Simulation summary

aluminum nitride, Co-on-Al substitution, total spin moment of 4 μB in the 0 charge state and 3 μB in the -1 charge state by DD-r²SCAN (remark: such barriers missed their lab check, and real ones can be far lower) → Marcus activation energy for hole capture by the defect in charge state -1 1.15 eV
initially bare Al(111), then modified (added F: 14.5 per nm²), recoil ejection of AlF from the surface, kick along the outward normal to the group AlF as a whole, which has 1 Al-Al and 4 Al-F bonds to the surface and whose Al lies 1.46 Å below the highest atom, 0.83 nm² cell at 0 K by r²SCAN+rVV10 on r²SCAN geometries (remark: the same calculation in r2SCAN missed its lab check on differences between elements' cohesive energies) → rigid separation energy of neutral AlF from the surface (no atoms relaxed) 8.31 eV
Si–H oxidation reaction of SiH₃-H with the ClO⁻ ion in aqueous solution, stepwise oxidation mechanism, 3 additional explicit waters, etchant concentration 1 mol/L by r²SCAN-D4/SMD//B3LYP-D4 (remark: this method missed its lab check; no saddle was found, so a constrained structure stands in for it) → activation free energy from the separated reactants to the first transition state (Si–O bond formation) at 25 °C 58.7 kJ mol⁻¹
RuCl₂(CO)₃ on O/Ru(0001) at an O precoverage of 7.9 atoms/nm², slab cell with a surface area of 1.02 nm² by optB88-vdW//rev-vdW-DF2 (remark: the same calculation in rev-vdW-DF2 missed its lab check on clean surfaces) → adsorption energy E_ads (negative = bound) -2.76 eV
fluorine-passivated Si(100)-2×1 surface with a single F on every dimer atom, C atom (bonded to H, 2 C and Hf; one of 5 alike) of intact adsorbed HfCp(NMe2)3, adsorption density 0.85 nm⁻² by HSE06 ΔSCF on r²SCAN+rVV10 geometries (remark: not checked against measurements; partly dissociated, with a bond stretched by over 18%; at best metastable, as a reacted form is lower) → carbon 1s core-electron binding energy shift (ΔCEBE) relative to C bonded to H, 2 C and Hf in tris(dimethylamino)cyclopentadienyl hafnium vapor 0.64 eV
5-coordinated surface site of GaF₃ (011̄2), reaction Ga* + 3 F* + 2 NH3(g) → Ga vacancy + GaF(NH2)2(g) + 2 HF(g) at a top Ga atom (originally bonded to 5 F), 2.01 nm² slab cell by RPBE//r²SCAN+rVV10 (remark: r2SCAN+rVV10 missed its lab check on which materials etch) → overall ΔE per removed atom 3.08 eV
bilayer of GaSe-type Ga2SSe (S-Ga-Ga-Se from the bottom) sliding from AbbA BccB to AbbA CaaC stacking, stacking order: bottom → top, anions: uppercase by r²SCAN+rVV10 (remark: not checked against measurements) → sliding barrier (out of AbbA CaaC stacking) 12.36 meV per unit cell
the gas-phase protolysis CuCl + CH3CH2OH → Cu(CH3CH2O) + HCl by ωB97M-V//ωB97X-D3(BJ) (remark: this method missed its lab check on transition metals' reaction enthalpies) → 298 K reaction enthalpy 126.0 kJ mol⁻¹, Gibbs free energy of the products relative to the reactants at 100 °C and 1 bar 126.4 kJ mol⁻¹, Gibbs free energy of the products relative to the reactants at 200 °C and 1 bar 126.7 kJ mol⁻¹, Gibbs free energy of the products relative to the reactants at 300 °C and 1 bar 127.1 kJ mol⁻¹, Gibbs free energy of the products relative to the reactants at 400 °C and 1 bar 127.4 kJ mol⁻¹